TaMnB4 (space group Pmmm) by PET-OMat-S (machine-learned potential) -> Voigt–Reuss–Hill shear modulus 148.6 GPa, Hill-averaged Young's modulus 374.9 GPa, largest normal-mode wavenumber at the simulation cell's Brillouin-zone center 941.6 cm⁻¹
MgCo2O4 (space group Fd-3m), started as Fd-3m by PBE -> Voigt–Reuss–Hill shear modulus 72.96 GPa, Hill-averaged Young's modulus 194.3 GPa, E − E(Pmmn) -70.03 meV atom⁻¹, Poisson's ratio from the Hill-averaged bulk and shear moduli 0.332, polycrystalline P-wave velocity 7.591 km/s
trigonal Hg3 S3 Se2 Te1 Zn3 (space group No. 157) by Stillinger-Weber (force field) -> Voigt–Reuss–Hill shear modulus 27.61 GPa, Hill-averaged Young's modulus 73.09 GPa, C11 109.8 GPa, C12 52.23 GPa, C13 46.71 GPa, C33 111.3 GPa
rhombohedral B2 N1 P1 (space group No. 160) by PBEsol -> Voigt–Reuss–Hill shear modulus 184.6 GPa, Hill-averaged Young's modulus 433.7 GPa, C11 438.5 GPa, C12 98.45 GPa, C13 82.39 GPa, C33 613.6 GPa